First-principles data

formula & symmetry & theory & result \\
\hline
ordered Sn$_{0.5}$Ge$_{2.5}$C & Pmm2 & GFN1-xTB (tight binding) & density of states within about 0.2 eV of the Fermi energy 0.045 states/eV per atom; isotropic shear modulus μ (Hill approximation) 40.77 GPa; Young's modulus E in the Hill approximation 106.7 GPa; ν$_{VRH}$ 0.309; Vickers hardness H$_{V}$ from an empirical formula 6.157 GPa; polycrystalline longitudinal sound velocity 5.112 km s⁻¹ \\
AgGaMg$_{2}$SeTe$_{3}$ & P1 & DFT-HSE06 & theoretical E$_{g}$ 1.87 eV \\